Computed values

Task: estimate the r2SCAN result for the (110) surface of Hf5In3 (space group P4/mmm) (4.3 Å thin film).
Answer: surface energy γ 1.58 J/m^2

Q: What does SevenNet-l3i5 (machine-learned potential) give for NbMo2C3 (space group P-62c)?
A: The G_VRH is 153.4 GPa, the Hill Young's modulus E_H is 391.8 GPa, the largest normal-mode wavenumber at the simulation cell's Brillouin-zone center is 668.2 1/cm, the enthalpy of mixing ΔH_mix from the P-6m2 end members MoC and NbC is 16.13 meV atom⁻¹, the Poisson's ratio (Voigt–Reuss–Hill average) is 0.277 and the longitudinal acoustic velocity (polycrystalline average) is 7.786 km s⁻¹.

Task: estimate the PBEsol result for gallium on the cobalt site in Nb2Fe3Co (space group R-3m) (1 out of 4).
Answer: density of states N(E) averaged over approximately E_F ± 0.4 eV 1.242 states/eV per atom, spin polarization around the Fermi energy 2.50 %, total magnetic moment per cell 11.62 μ_B and maximum site-projected spin moment 1.234 μ_B

Q: What does HSE06 give for Fe2Rh8Zn2SnPb3 (space group I4/mmm)?
A: The density of states N(E) averaged over approximately E_F ± 0.4 eV is 0.308 states/eV per atom, the spin polarization around the Fermi energy is -33.43 % and the maximum site-projected spin moment is 3.649 μ_B.

Q: What does r2SCAN give for hafnium on the scandium site in Sc2Pt3Al (space group R-3m) (12.5% Hf doping)?
A: The density of states N(E) averaged over approximately E_F ± 0.4 eV is 0.513 states/eV per atom.

Task: estimate the MVS result for Ge substituting for Si in Ba3Fe3Si2NbO14 (space group P321) (1 in 4) (remark: not the ground state).
Answer: total magnetic moment per cell 30 μ_B and maximum site-projected spin moment 4.083 μ_B

Task: estimate the EAM (force field) result for the (0001) surface of MoPt3Pd3 (space group P63/m) (6.7 Å film).
Answer: surface energy γ 1.85 J/m^2

Task: estimate the r2SCAN result for VCoAs (space group Pnma) (remark: doubtful: it includes the strain energy of another functional's geometry).
Answer: formation energy per atom -0.43 eV atom⁻¹

Task: estimate the rev-vdW-DF2 result for the (11-20) surface of ZrAgAl (space group P63/mmc) (6.8 Å film) (remark: doubtful: it includes the strain energy of another functional's geometry).
Answer: surface energy γ 1.66 J/m^2

Task: estimate the PET-OMat-S+D3(BJ) (machine-learned potential) result for InGa3S4 (space group Cm).
Answer: formation energy per atom -0.67 eV atom⁻¹

Task: estimate the PBEsol result for the (100) surface of CsK4H5 (space group C2/m) (11.7 Å thin film).
Answer: VBM depth below vacuum 3.74 eV

Task: estimate the r2SCAN result for Cu2HgSiSe4 (space group Pmn21).
Answer: a-axis lattice constant 8.035 angstrom, b-axis length 6.809 angstrom and c-axis length 6.588 angstrom

Q: What does MACE-MPA-0 (machine-learned potential) give for LaCoSnN (space group P4/nmm)?
A: The cell volume per atom is 18.1 A^3/atom.

Q: What does SG4 give for the (010) surface of Pd2B (space group Pnnm) (7.6 Å thin film) (remark: doubtful: it includes the strain energy of another functional's geometry)?
A: The surface energy γ is 1.91 J/m^2.

Task: estimate the PBEsol result for Zn2OSe (space group I-42d).
Answer: second-order elastic constant C33 124.3 GPa, second-order elastic constant C44 52.87 GPa, Poisson's ratio (Voigt–Reuss–Hill average) 0.348, longitudinal acoustic velocity (polycrystalline average) 4.939 km s⁻¹, v_t (polycrystal) 2.387 km s⁻¹ and θ_D from elastic constants 314.9 K

Task: estimate the r2SCAN result for Ga substituting for Sn in Ti2Sn (space group Cmcm) (1 in 12).
Answer: substitution energy -0.09 eV

Task: estimate the rSCAN result for antiperovskite Ti3TlC.
Answer: density of states N(E) averaged over approximately E_F ± 0.4 eV 0.746 states/eV per atom

Q: What does rMS-RPBEl give for a neutral zirconium vacancy (site 3 of 3) in Zr3Ta5C8 (space group Cm) (48-atom simulation cell)?
A: The density of states N(E) averaged over approximately E_F ± 0.4 eV is 0.270 states/eV per atom.

Q: What does r2SCAN give for Ti substituting for Al in Co2FeAl (space group Fm-3m) (1 in 8) (remark: doubtful)?
A: The substitution energy is 0.13 eV.

Q: What does rVV10 give for a neutral tellurium vacancy (site 5 of 5) in HfTi4Te10 (space group P-3m1) (45-atom simulation cell)?
A: The density of states N(E) averaged over approximately E_F ± 0.4 eV is 0.610 states/eV per atom.

Q: What does PET-OMat-S (machine-learned potential) give for a neutral Hf-on-Zn antisite in ZnHfN2 (space group I-42d) (32-atom cell, from the pure elements)?
A: The energy of formation is -1.81 eV.

Q: What does WC give for a neutral O interstitial in Sc3InGaN5 (space group R3m) (40-atom cell)?
A: The calculated largest gap near E_F is 0.594 eV and the calculated E_gap (HOMO-LUMO) is 0.594 eV.

Q: What does r2SCAN give for the (11-20) surface of Cd2SSe (space group P3m1) (6.3 Å thin film)?
A: The VBM depth below vacuum is 6.18 eV.

Task: estimate the BEEF-vdW result for selenium on the chlorine site (site 1 of 3) in Ru2Cl5Br (space group Amm2) (1 out of 20) (remark: doubtful: it includes the strain energy of another functional's geometry).
Answer: substitution energy 0.85 eV

Q: What does PBEsol give for TlHgCl3 (space group Pnma)?
A: The formation energy per atom is -0.82 eV atom⁻¹.

Q: What does PBEsol give for neutral antisite zinc on the gold sublattice (14-fold site) in Mg3Sc2Au2Zn (space group P-4m2) (32-atom simulation cell)?
A: The density of states N(E) averaged over approximately E_F ± 0.4 eV is 0.469 states/eV per atom.

Task: estimate the r2SCAN result for Ag2Ga2S3O (space group C2) (remark: doubtful).
Answer: hole effective mass (harmonic mean over directions) 1.289 mₑ

Task: estimate the PBEsol result for bismuth on the magnesium site (site 1 of 3) in Mg3CdZn4S8 (space group P3m1) (1 out of 9).
Answer: substitution energy 3.91 eV

Task: estimate the vdW-DF-cx result for the (100) surface of Ag3Zn4Al4 (space group P-1) (9.4 Å thin film) (remark: doubtful: it includes the strain energy of another functional's geometry).
Answer: surface energy γ 1.41 J/m^2

Q: What does rVV10 give for a neutral native platinum interstitial in HfTa2Pt2S10 (space group P-1) (30-site supercell, all Δμ = 0 relative to the elemental phases)?
A: The energy of formation is 1.03 eV.

Q: What does optPBE-vdW give for Zn substituting for Ga (next to 1 P and 3 Sb) in InGa3P3Sb (space group P3m1) (1 in 12) (remark: doubtful: the moment doesn't fit the electron count, so bands are partly filled on this k-mesh)?
A: The total magnetic moment per cell is 0.567 μ_B and the maximum site-projected spin moment is 0.061 μ_B.

Task: estimate the TASK result for the (11-20) surface of Rb2LiIrH6 (space group P-3m1) (5.9 Å thin film) (remark: doubtful: the result may have an error that comes from the set-up or the analysis).
Answer: calculated E_g 3.49 eV